| formula | symmetry | case | theory | theoretical smallest direct gap [eV] | experimental value |
|---|---|---|---|---|---|
| Li2O | Fm-3m | - | HSE06@PBE | 7.096 | - |
| Al2PAs | No. 156 | - | DFT-PBEsol | 1.872 | - |
| antifluorite Rb2S | No. 225 | - | DFT-PBEsol | 2.420 | - |
| zinc-blende AlAs | No. 216 | under uniaxial strain of +1.5% in the [110] direction | HSE06@PBE | 2.661 | unstrained AlAs (zincblende, F-43m): smallest direct gap 2.95 eV (300 K) |